Calculated properties

formula  space group  system  method  remark  result
BiO4Y  C2/c, No. 15  (1 1 0) slab, O termination above Y, from the bulk band edges  r2SCAN  -  ionization energy 5.8 eV
GaInN2  Pmc21, No. 26  v_N center, site 2b at 0.5 0.36 0.14  DD-RSH-CAM  further charges may be stable  double donor level (+2/+1) above E_v 0.28 eV; double donor level (+2/+1) below E_c 1.45 eV; donor level (+1/0) above E_v 1.71 eV; donor level (+1/0) below E_c 0.01 eV
BaCuFO4P  P212121, No. 19  (0 0 1) slab, BaO termination above O  r2SCAN  -  magnetic moment within the atomic spheres of the uppermost Cu atoms 0.67 Bohr magnetons
DyNiBi  F-43m  (111) surface, ending in Bi over Ni, from the bulk band edges  r2SCAN  4f levels left out  conduction band minimum below the vacuum level 4.4 eV
SrP3  C2/m  Ge on P's site, site 4i at 0.42 0 0.13  DD-RSH-CAM  -  acceptor level (0/-1) above E_v 0.04 eV; acceptor level (0/-1) below E_c 0.94 eV
Ba4HfO6  R-3c  neutral O vacancy, O-rich  r2SCAN  -  ΔE_f without atomic relaxation 6.74 eV; total moment difference (final − initial) 0.0 Bohr magnetons
MgN3O9  Cc, No. 9  (1 0 0) slab, O termination above N  r2SCAN  -  averaged surface energy E_surf 0.10 J m⁻²; mean tensile surface stress averaged over in-plane directions 0.2 N/m
AgF5Na4  Immm, No. 71  S_F center, site 2d at 0.5 0 0.5, in the growth that favours it most  r²SCAN with HSE06 band edges  further charges may be stable  defect formation energy at mid-gap 3.89 eV
Ir2Mg2PtY3Zn  Amm2, No. 38  (0 1 1) slab, YMgPt termination above Mg  r2SCAN  -  work function 3.4 eV
CaSe2O5  Pbca  (011) surface, ending in half a plane of O over half a plane of O and Se, from the bulk band edges  r2SCAN  -  ionization energy 6.5 eV
Mn5GaSe8  F-43m  (110) surface, ending in Mn3GaSe4 over MnSe2  r2SCAN  -  work function 5.4 eV
AuSn  Pnma, No. 62  (2 1 0) slab, AuSn termination above AuSn  r2SCAN  -  work function 4.3 eV